Calculated properties

When BaAg2O3 in Pmmn is calculated with r²SCAN (remark: has imaginary modes; without LO-TO splitting), the maximum zone-center phonon frequency (no LO-TO splitting) is 528 cm-1.

When GaV3O9 in C2/c is calculated with r²SCAN (remark: without LO-TO splitting), the maximum zone-center phonon frequency (no LO-TO splitting) is 1043 cm-1.

We ran r²SCAN on beta-MgMoO4 in C2/m (remark: without LO-TO splitting) and found that its maximum zone-center phonon frequency (no LO-TO splitting) is 990 cm-1.

We ran r2SCAN+U on CaLa3Co2O8 in Cm (remark: without LO-TO splitting) and found that its maximum zone-center phonon frequency (no LO-TO splitting) is 665 cm-1.

When Rb2CdCl2F2 in I4/mmm is calculated with r2SCAN+rVV10 (remark: without LO-TO splitting), the maximum zone-center phonon frequency (no LO-TO splitting) is 336 cm-1.

We ran r2SCAN+U on CrPuO3 in Pnma (remark: without LO-TO splitting) and found that its maximum zone-center phonon frequency (no LO-TO splitting) is 723 cm-1.

When potassium germanium tribromide (KGeBr3) in P2_1/m is calculated with r2SCAN+rVV10 (remark: has imaginary modes; without LO-TO splitting), the maximum zone-center phonon frequency (no LO-TO splitting) is 231 cm-1.

When CsAg(NO3)2 in C2/m is calculated with r²SCAN (remark: without LO-TO splitting), the maximum zone-center phonon frequency (no LO-TO splitting) is 1490 cm-1.

When Cd2Mn3O8 in C2/m is calculated with r2SCAN+U (remark: without LO-TO splitting), the maximum zone-center phonon frequency (no LO-TO splitting) is 692 cm-1.

When VOF3 in P21/c is calculated with r2SCAN+rVV10 (remark: without LO-TO splitting), the maximum zone-center phonon frequency (no LO-TO splitting) is 1125 cm-1.

We ran r²SCAN on Mn(N2H4)(SO4) in Pccn (remark: without LO-TO splitting) and found that its maximum zone-center phonon frequency (no LO-TO splitting) is 3496 cm-1.

We ran r2SCAN+U on Ni2GaS3 in Cc (remark: without LO-TO splitting) and found that its maximum zone-center phonon frequency (no LO-TO splitting) is 375 cm-1.

When europium dihydride (EuH2) in Pnma is calculated with r²SCAN (remark: without LO-TO splitting), the maximum zone-center phonon frequency (no LO-TO splitting) is 1067 cm-1.

We ran r²SCAN on CaCuCrS3 in P2_1/m (remark: without LO-TO splitting) and found that its maximum zone-center phonon frequency (no LO-TO splitting) is 324 cm-1.

We ran r²SCAN on FeAs4 in C222_1 (remark: without LO-TO splitting) and found that its maximum zone-center phonon frequency (no LO-TO splitting) is 315 cm-1.

We ran r2SCAN+rVV10 on UH12C8O6 in P-1 (remark: without LO-TO splitting) and found that its maximum zone-center phonon frequency (no LO-TO splitting) is 3095 cm-1.